Calculated properties

monoclinic (P21/c) Hf0.5Zr0.5O2 with S on 3.12% of the anion sites (stress-free, one quasi-random Hf16Zr16O62S2 cell) was studied in HSE06 on r2SCAN+rVV10 geometries (remark: not checked against measurements), where its computed Eg (counting any defect levels) equals 3.9 eV.
Within DFT-LDA, polar o-HfO2 with 6.25% of the cations replaced by Si ((001) film at -2% biaxial strain, one quasi-random Hf30Si2O64 cell) (remark: not checked against measurements) is found to have a computed Eg (counting any defect levels) of 4.2 eV.
Ti-doped Pbcn Hf0.5Zr0.5O2 (9.38 cat.% Ti) (stress-free, one quasi-random Zr15Hf14Ti3O64 cell) was studied in HSE06 on r2SCAN+rVV10 geometries (remark: not checked against measurements), where its computed Eg (counting any defect levels) equals 5.2 eV.
monoclinic (P21/c) ZrO2 with N on 3.12% of the anion sites and H on 3.12% of the anion sites (stress-free, Zr32O60N2H2 cell) was studied in DFT-LDA (remark: not checked against measurements), where its computed Eg (counting any defect levels) equals 3.3 eV.
Within HSE06 on r2SCAN+rVV10 geometries, wz-Al0.75Sc0.25N with a cation-site Y concentration of 4.17% (stress-free, one quasi-random Al34Sc12Y2N48 cell, lowest unconstrained path found for polarization reversal in 48 formula units) is found to have a computed Eg (at the transition state) of 4.0 eV.
the 180° polarization domain wall on (31-40) in wurtzite-structure CuI (an IDB* with a kink every 3½ cells, whose step moves those kinks, at -3% biaxial strain across the polar axis) was studied in HSE06 on r2SCAN+rVV10 geometries (remark: not checked against measurements; small changes of the gap are unreliable), where its computed Eg (of a single domain, on the supercell's k-mesh) equals 2.6 eV, its computed Eg (with the walls, on the supercell's k-mesh) equals 2.5 eV, its VBM shift relative to a single domain equals -0.04 eV and its ΔE_CBM (vs. single domain) equals -0.11 eV.
Within HSE06 hybrid DFT, Tb-doped polar orthorhombic Hf0.5Zr0.5O2 (Pca2₁) with Tb on 12.5% of cation sites and charge-compensating vacancies on 3.12% of O sites (stress-free, one quasi-random Hf14Zr14Tb4O62 cell) (remark: not checked against measurements; 4f levels left out) is found to have a computed Eg (counting any defect levels) of 5.3 eV.
Within HSE06 on r2SCAN+rVV10 geometries, layered hexagonal (held flat) GaN with La on 8.33% of the cation sites (clamped to the wurtzite phase's (0001) plane at +1% biaxial strain, one quasi-random Ga44La4N48 cell) (remark: this method missed its lab check) is found to have a computed Eg (counting any defect levels) of 2.8 eV.